Simulation summary

NaMgAlF6 (P321); PBE0; volume 11.2 Å³/atom
monoclinic manganese boride (Mn3B10) (P2/m, monoclinic), double counting: fixed, kelvin: 600; PBEsol+DMFT at 600 K with a fixed double counting, paramagnetic; paramagnet's gap by DMFT 0.0 eV; mass enhancement by DMFT 1.7; electronic heat capacity coefficient γ by DMFT, per formula unit 17.0 mJ/(mol K²); paramagnet's largest lasting local moment along one axis by DMFT 0.5 μB; largest instantaneous local moment along one axis by DMFT 1.84 μB
K2NiF4-type barium orthoplumbate; r2SCAN meta-GGA; density 7.29 g/cm³; energy above competing phases -29 meV/atom; cohesive energy 4.82 eV/atom; vs observed: density = 7.34 g/cm³ (tetragonal)
triclinic Hg2B6O11 (P1, triclinic); DFT (PBE); volume 36.6 Å³/atom
monoclinic BiAsTeSe2 (P2_1/c, monoclinic); r²SCAN+D4; density 6.40 g/cm³; energy above competing phases 48 meV/atom
tetragonal potassium iron iodide (KFeI4) (I4_1/a, tetragonal); r²SCAN+rVV10; density 4.05 g/cm³; energy above competing phases 25 meV/atom; cohesive energy 2.71 eV/atom
orthorhombic magnesium aluminum phosphide (Mg3Al2P4) (I222, orthorhombic); HSE06 hybrid DFT; calculated least direct gap 2.39 eV; density 2.12 g/cm³; energy above competing phases 97 meV/atom
cubic barium rhodium niobium oxide (Ba2RhNbO6) (Fm-3m, cubic); r2SCAN meta-GGA; energy given off on taking up CO2 1.39 eV per molecule; mass that the first step takes up as CO2 11.7 %
hexagonal barium manganese platinum oxide (Ba2MnPtO6) (P-6m2, hexagonal); r²SCAN+U; largest atomic moment 2.56 μB; magnetisation 0.00 T; lead of parallel spins over the best other order -46 meV per magnetic atom
trigonal lanthanum manganese ruthenium oxide (LaMnRuO6) (P312, trigonal); r2SCAN meta-GGA; formation energy -2.23 eV/atom
tetragonal potassium aluminum iodide (KAl2I7) (I4_1, tetragonal), spin polarisation off; DFT (PBE); density 1.86 g/cm³; cohesive energy 2.55 eV/atom
rhombohedral AlPO4 (aluminum orthophosphate) (R-3, rhombohedral); r²SCAN+rVV10; density 2.32 g/cm³; energy above competing phases 42 meV/atom; cohesive energy 5.96 eV/atom; vs observed: AlPO4 (phase not stated): density = 2.57 g/cm³ (single crystal)
cubic cesium potassium cobalt fluoride (CsKCoF6) (F-43m, cubic); r2SCAN meta-GGA; volume 17.6 Å³/atom
tetragonal barium bismuth manganese fluoride (Ba3BiMnF5) (P4/nmm, tetragonal); r²SCAN+U; largest atomic moment 4.46 μB; magnetisation 0.00 T; lead of parallel spins over the best other order -160 meV per magnetic atom
rhombohedral Ba2PCl (R-3m, rhombohedral); HSEsol; calculated least direct gap 1.76 eV; density 4.13 g/cm³; energy above competing phases -41 meV/atom; vs observed: density = 4.01 g/cm³ (anti-α-NaFeO2 type)
rhombohedral LiZrNF2 (R3m, rhombohedral); rev-vdW-DF2; net magnetic moment 0.00 μB/atom